Computed values

[optB86b-vdW on r2SCAN geometries] orthorhombic IrSi [Pnma], Sn_Si center, rich limits set by the pure elements or spontaneous vacancies, ignoring other compounds (remark: not checked against measurements): solution energy of Sn under Ir-rich conditions, relative to bulk Sn = 0.07 eV, solution energy of Sn under Si-rich conditions, relative to bulk Sn = 1.37 eV